With HSE06 ΔSCF on r²SCAN geometries, we obtain for interstitial W in monoclinic HfO2 in P21/c (charge +4, atom: W with 7 O at 1.96 to 2.30 Å and 1 Hf at 2.51 Å, part of the defect) (remark: such values missed their lab check, which had only other elements; the ground state's spin is unsure) a core-level W 4f binding-energy shift (relative to W on Hf's site at charge +2) of -2.14 eV.